orthorhombic Sr3Ni2O5 (Immm) (-2.4% biaxial strain in the (100) plane) was studied in PBE, where its max. atomic spin moment ms equals 0.127 μB, its strain energy equals 13.85 meV per atom and its average in-plane stress (tensile positive) equals -6.864 GPa.

ZrP2S6 (Fdd2) was studied in revPBE, where its harmonic mean of the directional hole effective masses equals 1.804 m_0.